splitting of SiH₃SiH₂* into SiH₃* and SiH₂* on the (010) face of NiSi terminated by nickel and silicon (b the shortest axis, c the longest) by harmonic transition-state theory on r2SCAN+rVV10//rev-vdW-DF2 (remark: the same calculation in rev-vdW-DF2 missed its lab check on barriers; a pose with a barely broken bond is lower; further bonds break past the saddle) -> common logarithm of the rate constant of the back reaction in s⁻¹ per site, at 300 °C and unit coverages 5.7
HCl(ads) → Cl(ads) + H(ads) on Rh(211) with 5.6 Cl atoms per nm² preadsorbed, in-plane cell area 1.07 nm² by harmonic transition-state theory on RPBE//rev-vdW-DF2 -> common logarithm of the rate constant of the back reaction in s⁻¹ per site, at 300 °C and unit coverages 9.2